KNa2UBr6 (R3) | r2SCAN+U | volume 34.5 Å^3/atom